First-principles data

gas-phase reaction HfCpCl3 + cyclo[NHSiH2NHSiH2] → Hf(NHSiH2NHSiH2Cl)CpCl2, second reactant: a molecular model of a silazane ring of two Si; surface modeled: silicon nitride; ωB97X-D3(BJ) (remark: the new group bends back onto the metal, which a surface may not allow); Hirshfeld atomic charge q(Hf) in the product 0.58 e; Si Hirshfeld charge (reaction site, product) 0.37 e
homogeneous gas reaction HfI$_{4}$ + SiCl$_{2}$ → Hf(SiCl$_{2}$I)I$_{3}$ (bond insertion); ωB97X-D3(BJ) (remark: the bond is only partly broken in the product); Hirshfeld atomic charge q(Hf) in the product 0.32 e; Hirshfeld atomic charge q(Si) in the product 0.16 e